- HfPd5Ge (P4/mmm, no. 123): r²SCAN calculated band gap in the presence of spin-orbit coupling 0.00 eV
- PuPd2PH (Cmcm, no. 63): r²SCAN calculated band gap in the presence of spin-orbit coupling 0.00 eV
- NiGaTe (R-3m): r²SCAN+rVV10 calculated band gap in the presence of spin-orbit coupling 0.00 eV
- Pd3PtAu6 (P2_1/m, no. 11): r²SCAN calculated band gap in the presence of spin-orbit coupling 0.00 eV